First-principles data

Task: estimate the r2SCAN+rVV10 result for a (100)-oriented surface of FeNb₂Ta₃ in Cmmm, orthorhombic (9.0 Å film) (remark: doubtful: it includes the strain energy of another functional's geometry).
Answer: E_surf 2.63 J/m^2

Q: What does r²SCAN give for a (100)-oriented surface of Pt₄Ta in I4/m, tetragonal (12.5 Å film)?
A: The E_surf is 2.32 J/m^2.

Task: estimate the HSE06 result for a (001)-oriented surface of CoBa₂N₂ in I4/mmm, tetragonal (6.3 Å film).
Answer: ionization potential (IP) 1.72 eV

Q: What does PBEsol give for Sn₇Ni₃ in Im-3m, cubic (remark: doubtful)?
A: The DOS within ~0.4 eV of EF is 0.508 states/eV per atom.